First-principles data

Ga₈P₃As₅ (space group Amm2) was studied in DFT-LDA, where its electron effective mass equals 0.05 m_0.